DFT results

compound; space group; theory; result; expt.
NaCs2SbBr6; Fm-3m; r²SCAN+rVV10; "density 4.16 g/cm³; energy above competing phases 15 meV/atom; cohesive energy 2.93 eV/atom"; -
NbS2; P-6m2; r²SCAN+rVV10; "density 4.42 g/cm³; energy above competing phases 0 meV/atom; states at Fermi level 0.49 per eV per atom"; NbS2 (rhombohedral, R3m): density = 4.4 g/cm³ (298 K)
Bi2Cd2K; P4/nmm; r²SCAN+rVV10; "density 7.07 g/cm³; energy above competing phases 6 meV/atom; cohesive energy 1.99 eV/atom; states at Fermi level 0.16 per eV per atom"; -
Sc4SbTe3; P63/mmc; vdW-DF3-opt2; "density 5.66 g/cm³; energy above competing phases -1 meV/atom; states at Fermi level 0.58 per eV per atom"; -
GaCdSbTe; R3m; r²SCAN+rVV10; "density 5.72 g/cm³; energy above competing phases 42 meV/atom; cohesive energy 2.73 eV/atom"; -
La3ScO6; R-3; r²SCAN+rVV10; "density 5.66 g/cm³; energy above competing phases 61 meV/atom; cohesive energy 7.14 eV/atom"; -
YLuO3; P63/mmc; r²SCAN; "density 7.08 g/cm³; energy above competing phases 75 meV/atom; cohesive energy 7.18 eV/atom"; -
orthorhombic Cu8SiS6; -; r²SCAN; "density 5.24 g/cm³; energy above competing phases 48 meV/atom; cohesive energy 3.90 eV/atom"; density = 5.2 g/cm³ (theoretical density from X-ray cell)